Calculated properties

Within HSE with spin-orbit coupling, exact exchange interpolated by composition, the calculated Ga2In2As3P structure is found to have a height of the lowest X or L valley of 0.475 eV.